## hexagonal La3BeTiS7 in P6_3, #173
r2SCAN shifted to the HSE06 gap results
calculated onset above band gap: 0.01 eV
onset of direct absorption at 10 per μm: 1.66 eV
efficiency of an ideal solar cell 0.5 μm thick by direct absorption: 27.3 %